Computed values

formula	symmetry	functional	remark	E$_{mix}$ (ref. Nb$_3$Si$_2$ and Ta$_3$Si$_2$, both P4/mbm) [meV/atom]
NbTa$_2$Si$_2$	P4/mbm	rSCAN	doubtful: it includes the strain energy of another functional's geometry	20.29